According to r2SCAN-D4/SMD//B3LYP-D4, the aqueous SiF<sub>3</sub>-OSi(OSiH<sub>3</sub>)<sub>3</sub> + OH⁻ reaction (Si–O cleavage, SiO<sub>2</sub> cluster model) (explicit solvation by 3 further H2O, 1 mol dm⁻³ etchant, by an associative mechanism) (remark: this method missed its lab check; the change with temperature is unreliable) has a log10 of the per-bond transition state theory rate in s⁻¹ at 80 °C in 1 M etchant of 4.2.
At the PBE0-D3(BJ)/SMD//B3LYP-D4 level, Al–O bond rupture upon H<sub>2</sub>PO<sub>4</sub>⁻ attack on the Al-silicate model compound Al(OH)<sub>2</sub>(H<sub>2</sub>O)-OSi(OH)<sub>3</sub> in aqueous media (with 3 extra explicit water molecules and 1 M etchant, route where the new group first attaches to the metal) (remark: this method missed its lab check; in ωB97M-V/SMD it lies below a neighboring minimum, so is no barrier from that side; includes the metal's uptake of water; the metal may hold too few waters; forms with a further bridge, which can be much lower, were left out) shows a relative free energy of the second transition structure (H transfer) at 25 °C, with the sum of the isolated reactants set to zero of -33.8 kJ mol⁻¹.
According to PBEsol ΔSCF on r2SCAN+rVV10 geometries, an S atom (in SH; bonded to H, and to Zn of the surface; accepting an H bond from O) of reacted H2S (split into SH (on Zn) and H (on O)) on hydroxylated wurtzite ZnO(0001), with 5.6 bridging OH per nm² (coverage 0.92 per nm²) (remark: not checked against measurements; the slab has an unscreened polarization field; other products may be lower) has a ΔBE(S 2p3/2) vs. gas-phase H<sub>2</sub>S (reference S bonded to 2 H) of -4.83 eV.
At the r2SCAN + T-matrix and Boltzmann transport level, the point defect Y<sub>Ga</sub> in monoclinic Ga<sub>2</sub>O<sub>3</sub> (neutral defects on octahedrally coordinated Ga sites at 1×10²⁰ cm⁻³) (remark: this method missed its lab check; the longest shear waves are probably too slow) shows a mean phonon-defect scattering rate τ⁻¹ at a frequency of 1 THz of 0.34 ns⁻¹.